| Crystal | Symmetry | Case | Functional | Remark | Result |
|---|---|---|---|---|---|
| Lu2CH2 | I-4m2 | - | PET-OMat-S (machine-learned potential) | - | ΔE_f -0.24 eV per atom |
| hexagonal BN | - | +1.5% strain applied along the [1-100] axis | optB88-vdW | - | total energy per atom referenced to zero strain 5.053 meV atom⁻¹; uniaxial tensile stress (negative in compression) 12.23 GPa |
| alpha-CsPbI3 | - | under 4 GPa pressure | DFT-PBEsol | without LO-TO splitting | highest phonon wavenumber at q = 0 (without LO–TO splitting) 137 1/cm |
| Mn6SnGe | P4/mmm, No. 123 | +1.5% uniaxial deformation along [100], cell otherwise fixed | DFT-PBE | not the ground state | DOS near E_F (about ±0.2 eV) 1.044 states/eV per atom; spin polarization P close to the Fermi level -9.23 %; highest spin magnetic moment among all atomic sites 2.260 μ_B; total energy per atom referenced to zero strain 1.763 meV atom⁻¹; uniaxial tensile stress (negative in compression) 3.282 GPa |